Calculated properties

NiPtAu2Ag4 [Pm] (-3% biaxial strain in the (001) plane) was studied in r2SCAN, where its lattice parameter a equals 4.717 Å, its unit-cell parameter b equals 2.772 Å, its c-axis lattice parameter equals 9.757 Å, its ρ_calc equals 14.29 g/cm³, its avg. NN distance r_NN equals 2.728 Å and its smallest first-neighbour distance of gold equals 2.724 Å.

Within mBEEF, As4HgSc4Se [R3m, #160] (remark: doubtful) is found to have an electron effective mass of 0.38 m0.

Within HSE06, Cu4GeMg2S6Se2Si [Cm, #8] (under 5 GPa pressure) is found to have an electron effective mass of 0.31 m0.

rhombohedral Lu6MoO12 [R-3, #148] (at the lattice parameters of Y6MoO12) was studied in HSE06, where its computed E_g^dir equals 3.794 eV.